a pair of neutral Mn and Cu atoms in vacuum (b = 0 trajectory on the lowest electronic state found, as a function of relative translational energy) was studied in scalar-relativistic CCSD(T) (remark: not checked against measurements; less sure, as one determinant describes the pair poorly), where its distance of closest approach r0 at E = 100 eV equals 0.946 Å and its distance of closest approach r0 at E = 1000 eV equals 0.523 Å.
Within scalar-relativistic CCSD(T), an isolated pair of neutral Mg and V atoms (lowest electronic state found, head-on collision, by centre-of-mass energy) (remark: not checked against measurements) is found to have a distance of closest approach r0 at E = 3000 eV of 0.2681 Å.
Within scalar-relativistic CCSD(T), an isolated pair of neutral Ti and Ta atoms (lowest electronic state found, head-on collision, by centre-of-mass energy) (remark: not checked against measurements; lacks spin-orbit coupling, which matters here) is found to have a distance of closest approach r0 at E = 10 eV of 1.462 Å and a distance of closest approach r0 at E = 30 eV of 1.285 Å.
Within scalar-relativistic CCSD(T), a pair of neutral Sr and Cs atoms in vacuum (b = 0 trajectory on the lowest electronic state found, as a function of relative translational energy) (remark: not checked against measurements) is found to have a distance of closest approach r0 at E = 1000 eV of 0.707 Å and a distance of closest approach r0 at E = 3000 eV of 0.4986 Å.
Within scalar-relativistic PBE0, an isolated pair of neutral Al and W atoms (lowest electronic state found, head-on collision, by centre-of-mass energy) (remark: not checked against measurements) is found to have a distance of closest approach r0 at E = 300 eV of 0.782 Å, a distance of closest approach r0 at E = 1000 eV of 0.552 Å and a distance of closest approach r0 at E = 3000 eV of 0.3837 Å.
a pair of neutral Zn and Sb atoms in vacuum (b = 0 trajectory on the lowest electronic state found, as a function of relative translational energy) was studied in scalar-relativistic LDA (remark: not checked against measurements), where its distance of closest approach r0 at E = 1 eV equals 1.970 Å, its distance of closest approach r0 at E = 3 eV equals 1.830 Å, its distance of closest approach r0 at E = 10 eV equals 1.608 Å, its distance of closest approach r0 at E = 30 eV equals 1.369 Å, its distance of closest approach r0 at E = 100 eV equals 1.105 Å and its distance of closest approach r0 at E = 300 eV equals 0.878 Å.
Within scalar-relativistic r²SCAN, a pair of neutral Ni and Hf atoms in vacuum (b = 0 trajectory on the lowest electronic state found, as a function of relative translational energy) (remark: not checked against measurements) is found to have a distance of closest approach r0 at E = 300 eV of 0.844 Å, a distance of closest approach r0 at E = 1000 eV of 0.641 Å and a distance of closest approach r0 at E = 3000 eV of 0.467 Å.
Within scalar-relativistic r²SCAN, a pair of neutral N and Ba atoms in vacuum (b = 0 trajectory on the lowest electronic state found, as a function of relative translational energy) (remark: not checked against measurements) is found to have a distance of closest approach r0 at E = 1000 eV of 0.4598 Å and a distance of closest approach r0 at E = 3000 eV of 0.2962 Å.
Within scalar-relativistic Hartree-Fock, a pair of neutral Al and Fe atoms in vacuum (b = 0 trajectory on the lowest electronic state found, as a function of relative translational energy) (remark: not checked against measurements) is found to have a distance of closest approach r0 at E = 1000 eV of 0.4389 Å and a distance of closest approach r0 at E = 3000 eV of 0.2899 Å.
a pair of neutral Kr and W atoms in vacuum (b = 0 trajectory on the lowest electronic state found, as a function of relative translational energy) was studied in scalar-relativistic CCSD(T) (remark: not checked against measurements; lacks spin-orbit coupling, which matters here), where its distance of closest approach r0 at E = 1 eV equals 2.395 Å, its distance of closest approach r0 at E = 3 eV equals 2.066 Å, its distance of closest approach r0 at E = 10 eV equals 1.764 Å, its distance of closest approach r0 at E = 30 eV equals 1.491 Å and its distance of closest approach r0 at E = 100 eV equals 1.188 Å.
Within scalar-relativistic ωB97M-V, the Ar + Ar system (two neutral atoms in free space) (b = 0 trajectory on the lowest electronic state found, as a function of relative translational energy) (remark: the same calculation in r2SCAN missed its lab check on noble gases' repulsion below 80 eV) is found to have a distance of closest approach r0 at E = 1000 eV of 0.4557 Å and a distance of closest approach r0 at E = 3000 eV of 0.2936 Å.
a pair of neutral B and Tc atoms in vacuum (b = 0 trajectory on the lowest electronic state found, as a function of relative translational energy) was studied in scalar-relativistic PBE0 (remark: not checked against measurements), where its distance of closest approach r0 at E = 1000 eV equals 0.3797 Å and its distance of closest approach r0 at E = 3000 eV equals 0.2383 Å.
a pair of neutral B and Mn atoms in vacuum (b = 0 trajectory on the lowest electronic state found, as a function of relative translational energy) was studied in scalar-relativistic ωB97M-V (remark: not checked against measurements), where its distance of closest approach r0 at E = 1000 eV equals 0.3114 Å and its distance of closest approach r0 at E = 3000 eV equals 0.1898 Å.
Within scalar-relativistic PBE0, an isolated pair of neutral Ti and Cr atoms (lowest electronic state found, head-on collision, by centre-of-mass energy) (remark: not checked against measurements) is found to have a distance of closest approach r0 at E = 1000 eV of 0.4997 Å and a distance of closest approach r0 at E = 3000 eV of 0.3342 Å.
a pair of neutral V and Sr atoms in vacuum (b = 0 trajectory on the lowest electronic state found, as a function of relative translational energy) was studied in scalar-relativistic Hartree-Fock (remark: not checked against measurements), where its distance of closest approach r0 at E = 3 eV equals 2.233 Å, its distance of closest approach r0 at E = 10 eV equals 1.713 Å, its distance of closest approach r0 at E = 30 eV equals 1.381 Å, its distance of closest approach r0 at E = 100 eV equals 1.066 Å, its distance of closest approach r0 at E = 300 eV equals 0.815 Å and its distance of closest approach r0 at E = 1000 eV equals 0.572 Å.
Within scalar-relativistic MP2, a pair of neutral Cr and Fe atoms in vacuum (b = 0 trajectory on the lowest electronic state found, as a function of relative translational energy) (remark: not checked against measurements; less sure, as one determinant describes the pair poorly; far from CCSD(T), as second order isn't enough) is found to have a distance of closest approach r0 at E = 3 eV of 1.243 Å, a distance of closest approach r0 at E = 10 eV of 1.172 Å and a distance of closest approach r0 at E = 30 eV of 1.063 Å.
Within scalar-relativistic ωB97M-V, an isolated pair of neutral N and Ca atoms (lowest electronic state found, head-on collision, by centre-of-mass energy) (remark: not checked against measurements) is found to have a distance of closest approach r0 at E = 1 eV of 1.485 Å, a distance of closest approach r0 at E = 3 eV of 1.368 Å, a distance of closest approach r0 at E = 10 eV of 1.158 Å, a distance of closest approach r0 at E = 30 eV of 0.951 Å, a distance of closest approach r0 at E = 100 eV of 0.737 Å and a distance of closest approach r0 at E = 1000 eV of 0.3383 Å.
a pair of neutral Cr and Ta atoms in vacuum (b = 0 trajectory on the lowest electronic state found, as a function of relative translational energy) was studied in scalar-relativistic LDA (remark: not checked against measurements), where its distance of closest approach r0 at E = 300 eV equals 0.830 Å, its distance of closest approach r0 at E = 1000 eV equals 0.625 Å and its distance of closest approach r0 at E = 3000 eV equals 0.4515 Å.
a pair of neutral Nb and Cd atoms in vacuum (b = 0 trajectory on the lowest electronic state found, as a function of relative translational energy) was studied in scalar-relativistic ωB97M-V (remark: not checked against measurements), where its distance of closest approach r0 at E = 1 eV equals 2.285 Å, its distance of closest approach r0 at E = 3 eV equals 2.071 Å, its distance of closest approach r0 at E = 10 eV equals 1.780 Å, its distance of closest approach r0 at E = 30 eV equals 1.490 Å, its distance of closest approach r0 at E = 100 eV equals 1.181 Å and its distance of closest approach r0 at E = 300 eV equals 0.929 Å.
a pair of neutral Ne and Sb atoms in vacuum (b = 0 trajectory on the lowest electronic state found, as a function of relative translational energy) was studied in scalar-relativistic MP2 (remark: not checked against measurements), where its distance of closest approach r0 at E = 1 eV equals 2.325 Å, its distance of closest approach r0 at E = 3 eV equals 1.942 Å, its distance of closest approach r0 at E = 10 eV equals 1.518 Å, its distance of closest approach r0 at E = 30 eV equals 1.242 Å, its distance of closest approach r0 at E = 100 eV equals 0.978 Å and its distance of closest approach r0 at E = 300 eV equals 0.733 Å.
Within scalar-relativistic r²SCAN, a pair of neutral Cu and Ta atoms in vacuum (b = 0 trajectory on the lowest electronic state found, as a function of relative translational energy) (remark: not checked against measurements) is found to have a distance of closest approach r0 at E = 300 eV of 0.856 Å, a distance of closest approach r0 at E = 1000 eV of 0.648 Å and a distance of closest approach r0 at E = 3000 eV of 0.4736 Å.
an isolated pair of neutral O and Co atoms (lowest electronic state found, head-on collision, by centre-of-mass energy) was studied in scalar-relativistic CCSD(T) (remark: not checked against measurements), where its distance of closest approach r0 at E = 1 eV equals 1.255 Å, its distance of closest approach r0 at E = 3 eV equals 1.205 Å, its distance of closest approach r0 at E = 10 eV equals 1.096 Å, its distance of closest approach r0 at E = 30 eV equals 0.937 Å, its distance of closest approach r0 at E = 100 eV equals 0.724 Å and its distance of closest approach r0 at E = 300 eV equals 0.549 Å.
an isolated pair of neutral H and Sb atoms (lowest electronic state found, head-on collision, by centre-of-mass energy) was studied in scalar-relativistic MP2 (remark: not checked against measurements), where its distance of closest approach r0 at E = 1 eV equals 1.232 Å, its distance of closest approach r0 at E = 3 eV equals 1.150 Å, its distance of closest approach r0 at E = 10 eV equals 0.986 Å, its distance of closest approach r0 at E = 30 eV equals 0.777 Å, its distance of closest approach r0 at E = 100 eV equals 0.534 Å and its distance of closest approach r0 at E = 300 eV equals 0.3573 Å.
a pair of neutral N and Mg atoms in vacuum (b = 0 trajectory on the lowest electronic state found, as a function of relative translational energy) was studied in scalar-relativistic r²SCAN (remark: not checked against measurements), where its distance of closest approach r0 at E = 1000 eV equals 0.2883 Å and its distance of closest approach r0 at E = 3000 eV equals 0.1601 Å.